Calculated properties

Formula; Space group; Case; expt.; Functional; Remark; Result
InTi2P3O12; R-3c; -; -; hybrid DFT (HSE06); -; "calculated minimum direct band gap 3.02 eV; mass density 3.48 g/cm3; energy relative to competing phases -11 meV atom⁻¹"
Sc4Fr2O7; P2_1/c; -; -; r²SCAN+rVV10; -; "mass density 5.96 g/cm3; energy relative to competing phases 25 meV atom⁻¹"
Gd8PbO13; C2/m; -; -; hybrid DFT (HSE06); -; calculated minimum direct band gap 3.29 eV
Al2Re10W3V5(1 0 3); I4/mmm; -; -; DFT (r2SCAN); -; E_surf 3.73 J m⁻²
LuLaO3; Pnma; -; optical gap 5.6 eV (perovskite); hybrid DFT (HSE06); -; calculated band gap Eg 6.34 eV
Fe2MgO4; C222_1; -; Fe2MgO4 (spinel, Fd-3m): ordered moment 2.48 μB (for Fe, Fe3+ on octahedral B site, 14 mol% Mg on A sites, neutron diffraction), saturation magnetisation 0.14 T (293 K); DFT (r2SCAN); -; "largest site-resolved magnetic moment 3.80 Bohr magnetons; magnetic polarization J 0.00 T; energy advantage of parallel spin alignment over the best alternative arrangement -324 meV per magnetic atom"
Cs7Ca2H11; I4/mmm; -; -; r²SCAN+rVV10; -; mean atomic volume 25.4 A^3/atom
InTa16Se7(0 0 1); P4mm; -; -; r²SCAN+rVV10; -; E_surf 0.37 J m⁻²
Hf12Ga4Sn5B12; P321; -; -; DFT (r2SCAN); -; mean atomic volume 15.0 A^3/atom
Mg2Ni2Ta2O9; P-3c1; -; -; hybrid DFT (HSE06); the magnetic order is undecided; "largest site-resolved magnetic moment 1.71 Bohr magnetons; magnetic polarization J 0.00 T; energy advantage of parallel spin alignment over the best alternative arrangement 0.0 meV per magnetic atom"
Nb20GdLi3O32; P1; -; -; DFT (r2SCAN); -; heat of formation -2.52 eV per atom
Ni10KGe5(0 0 1); P4/mmm; spin polarization neglected; -; RPBE; -; work function φ 1.58 eV